Calculated properties

methylated amorphous SiO2 (a model of SiOCH), with 2.8 Si-CH3 and 1.4 OH per nm², reaction O-[C4H12NSi]* + Hf(NMe2)4 → O-Hf(NMe2)3* + [C4H12NSi]NMe2 (Hf(NMe2)4 = tetrakis(dimethylamido)hafnium) at a full inhibitor layer of bis(dimethylamino)dimethylsilane (bound by SiMe2(NMe2)2 + H* → SiC4H12N* + C2H7N; 0.7 per nm²), 1.45 nm² cell, gas at 10 Pa by transition-state theory on r2SCAN+rVV10 (remark: not checked against measurements; one patch of a glass that a learned potential made; the slab may have a lower form; with estimated vibrations) => log10 of the prefactor of the reaction from the adsorbed state in s⁻¹ (250 °C) 9.9, log10 of the rate constant of the reaction from the adsorbed state in s⁻¹ (250 °C) -10.1
InGaZnO4 (indium gallium zinc oxide) (P2/m, #10), vacancy–Ga defect pair (V(In)–Ga(Zn)), Ga and Zn ordered in rows, charge -1, spin 1/2, on the In site with 6 O at a mean 2.19 Å, about Cs symmetry, nucleus: In with 6 O at 2.11 to 2.29 Å, 3.97 Å from the atom with the most spin, mean of 2 alike by r2SCAN on HSE06 geometries => quadrupole coupling eQVzz/h of ¹¹⁵In -130 MHz, net spin on the atom (in its Voronoi cell) 0.000 electrons
bare TiN(100), reaction Hf(OiPr)4 → C12H27HfO4* + H* (by C-H scission, on the surface's metal atoms; Hf(OiPr)4 = tetraisopropoxohafnium), 1.78 nm² cell by optB88-vdW//r2SCAN+rVV10 (remark: not checked against measurements) => reaction energy (from the separated reactants to the adsorbed products) -2.98 eV
reaction CH3CHCHC* → CH2CHCHC* + H* on Si-terminated ZrSi2(021) (axes c < a < b) by harmonic transition-state theory on r2SCAN+rVV10//rev-vdW-DF2 (remark: the same calculation in rev-vdW-DF2 missed its lab check on barriers) => log10 of the forward rate constant in s⁻¹ (200 °C) -0.9, log10 of the forward rate constant in s⁻¹ (300 °C) 1.6, log10 of the forward rate constant in s⁻¹ (400 °C) 3.4, log10 of the backward rate constant in s⁻¹ (300 °C, per site at unit coverages) -2.5
regular Si-N bond near the interface of Si2N2O on Si(001), 2.2 Å into the amorphous Si2N2O from interface 1, total charge 0, reaction: Si-N + HF → Si-F + H-N by r2SCAN + transition-state theory with a kT/h prefactor (remark: one path at one site in one model; the bonds that change differ from those named; may include a change elsewhere in the stack; more than one step, with one saddle converged; not checked against measurements) => log10 of the zero-point-corrected forward rate per second (at 125 °C) 6.4, log10 of the zero-point-corrected forward rate per second (at 400 °C) 9.3, log10 of the zero-point-corrected reverse rate per second (at 125 °C) -16.8, log10 of the zero-point-corrected reverse rate per second (at 400 °C) -4.4
YCoC2 (yttrium cobalt carbide) (Amm2, #38), r2SCAN structure, axes a < b < c by LAK => product ρλ of resistivity and mean free path (constant mean free path, along a) 20.9 ×10⁻¹⁶ Ω m², product ρλ of resistivity and mean free path (constant mean free path, along b) 34.6 ×10⁻¹⁶ Ω m², product ρλ of resistivity and mean free path (constant mean free path, along c) 35.8 ×10⁻¹⁶ Ω m², product ρλ of resistivity and mean free path (constant mean free path, from the conductivity's mean over directions) 28.7 ×10⁻¹⁶ Ω m²
wurtzite AlN (P63mc, #186), Si interstitial (Si(i)), in the growth that favours it most, with chemical potentials relative to the elements of 0 eV for Si by r2SCAN with HSE06 band edges (remark: a lower state may be missing; the guest may have taken a host atom's site; an unsure finite-size correction; not checked against measurements) => formation energy with Fermi level at valence band top (charge +4) -2.39 eV
the reaction SiCH3* → CH3* + Si* on Si-terminated NiSi2(111) by harmonic transition-state theory on optB88-vdW//rev-vdW-DF2 (remark: the same calculation in rev-vdW-DF2 missed its lab check on barriers) => log10 of the forward rate constant in s⁻¹ (200 °C) 2.3, log10 of the forward rate constant in s⁻¹ (300 °C) 4.1, log10 of the forward rate constant in s⁻¹ (400 °C) 5.4, log10 of the backward rate constant in s⁻¹ (300 °C, per site at unit coverages) -0.2
CF2 on the bare NiAl(110) surface, coverage 1.08 per nm², intact by r2SCAN+rVV10 (remark: this method missed its lab check; at best metastable, as a reacted form is lower in r2SCAN+rVV10) => adsorption energy (negative if bound) -1.88 eV
Cl-covered Si(001)-2×1, reaction AsH3(g) + Cl* → AsH2* + HCl(g) (exchange with a surface group; the two bonds swap partners) at a surface Ge atom next to Ge, 2.36 nm² cell by transition-state theory on rev-vdW-DF2//r2SCAN+rVV10 (remark: not checked against measurements) => log10 of the rate of crossing the barrier in s⁻¹ (from the gas at 1 Torr, per free site, 400 °C) -3.1, log10 of the rate of crossing the barrier in s⁻¹ (from the gas at 1 Torr, per free site, 600 °C) -1.8, log10 of the rate of crossing the barrier in s⁻¹ (from the gas at 1 Torr, per free site, 800 °C) -1.0, log10 of the rate of crossing the barrier in s⁻¹ (from the gas at 1 Torr, per free site, 1000 °C) -0.3
clean Ru(0001) surface, reaction Ru(EtCp)(dmpd) → C14H19Ru* + H* (by C-H scission; Ru(EtCp)(dmpd) = (2,4-dimethylpentadienyl)(ethylcyclopentadienyl)ruthenium) at a full inhibitor layer of bis(dimethylamino)dimethylsilane (bound by SiMe2(NMe2)2 → SiC6H17N2* + ½ H2; 1.9 per nm²), 1.57 nm² cell by optB88-vdW//r2SCAN+rVV10 (remark: not checked against measurements; an unconfirmed saddle; the inhibitors move aside, over an unknown barrier) => transition-state energy (relative to the separated reactants) 0.26 eV, activation barrier (from the adsorbed state) 1.21 eV, shift of the transition-state energy by the inhibitor (inhibited less uninhibited surface, each at its best site) 1.31 eV
L12 Al3Lu, r2SCAN structure by HSE06 + Boltzmann transport with a constant mean free path (remark: the same calculation in r2SCAN missed its lab check) => apparent carrier density from the size of the mean Hall coefficient at 295 K 5.26 ×10²² cm⁻³, Hall mobility at 295 K per nm of mean free path 0.898 cm²/(V s)
near-interface N dangling bond back-bonded to three Ga for SiO2 on polar GaN faces, 1.0 Å into the GaN from interface 2, the N face, (000-1), of GaN against SiO2 by HISS (remark: one site in one model; shallow levels aren't counted) => stable charge with the Fermi level at the VBM of GaN 0.00 e, stable charge with the Fermi level at the CBM of GaN -1 e
P in place of one Ir atom 0.3 Å below the Al/Ir-terminated IrAl(110) surface, P relaxes off the site by r2SCAN+rVV10 on rescaled rev-vdW-DF2 geometries (remark: the same calculation in rev-vdW-DF2 missed its lab check on pure metals) => substitution energy (P taken from gaseous PH3 minus 3/2 H2, Ir returned to solid Ir) 0.94 eV, segregation energy (from the like site 4.4 Å deep, negative if this site is favored) -2.61 eV
TaF5 adsorbed on the bare (111) facet of Rh, coverage 1.01 per nm², intact by r2SCAN+rVV10 => net Bader charge on the adsorbate -0.33 e, work function change on adsorption 0.81 eV
S substituting for Al at the (101)[010] symmetric tilt grain boundary in θ-CuAl2, 1.08 solute atoms per nm² by r2SCAN + Landauer transport (remark: this method missed its lab check on pure metals' clean boundaries; a lower structure of the clean boundary exists; may not be converged) => specific resistance added to the clean boundary's 0.092 fΩ m², specific resistance 0.761 fΩ m², mean electron reflection probability 42.6 %, Landauer conductance per area 0.5604 ×10¹⁵ S/m²
one Li atom on free-standing graphene with a divacancy whose 4 rim atoms are each terminated by one H, at the transition state for passing through by r2SCAN+rVV10 (remark: the spin state depends on the k-mesh) => Hirshfeld moment of Li 0.02 μB, net spin moment 0.99 μB
Co(0001) with 4.8 Br per nm² on its terrace, etch step *CoBr + *Br → CoBr2(g) (the Co is an adatom, and takes Br from the terrace), 0.84 nm² cell by r2SCAN+rVV10 (remark: the open-shell product is less sure) => zero-point correction to the reaction energy (to the separated products) -0.02 eV
gas-phase reaction Rh(thd)(cod) + NH3 → Rh(NH2)(cod) + Hthd, cod: 1,5-cyclooctadiene, thd: 2,2,6,6-tetramethyl-3,5-heptanedionato by ωB97M-V//PBE0-D3(BJ) (remark: not checked against measurements) => reaction enthalpy at 298 K 181.4 kJ/mol, Gibbs energy of reaction at 298 K and 1 bar 163 kJ/mol, Gibbs energy of reaction at 500 K and 1 bar 149 kJ/mol, Gibbs energy of reaction at 700 K and 1 bar 134 kJ/mol
gaseous EtCHO⁺, doublet, cation of: propanal by ωB97X-D3(BJ) => zero-point energy 2.229 eV
H2S adsorbed at a fluorinated α-Al2O3(1-102) surface carrying 8.2 singly coordinated and 8.2 bridging F atoms per nm², coverage 0.82 per nm², intact by rev-vdW-DF2//r2SCAN+rVV10 (remark: not checked against measurements; the surface is metastable, as it has a lower form; a bond of the surface opens) => adsorption energy (negative if bound) -0.45 eV
bare β-Si3N4(0001), reaction Hf(NEtMe)4 → Hf(NEtMe)3* + NEtMe* (dissociative adsorption), 1.50 nm² cell by r2SCAN+rVV10 (remark: not checked against measurements; other bonds change too) => reaction energy (from the separated reactants to the product) -5.98 eV
Ru substituting for Al at the Σ5 (210)[001] symmetric tilt grain boundary in CsCl-type RuAl, one antisite atom per 1.19 nm² by DFT (PBEsol) (remark: not checked against measurements) => segregation energy from a substitutional site in bulk RuAl (negative if bound) (most stable site) -0.83 eV
180°-twisted heterobilayer of HfS2 atop ZrS2 with the stacking sequence AbC AcB, sites lettered from the bottom, anions in capitals, strained to a common lattice by HSE06 on r2SCAN+rVV10 geometries (remark: not checked against measurements) => valence band maximum relative to the vacuum above (at Γ) -7.017 eV, share of the valence band maximum on layer 1 from the bottom 74 %, share of the valence band maximum on layer 2 from the bottom 26 %, conduction band minimum relative to the vacuum above (at M) -5.101 eV, share of the conduction band minimum on layer 1 from the bottom 99 %, share of the conduction band minimum on layer 2 from the bottom 1 %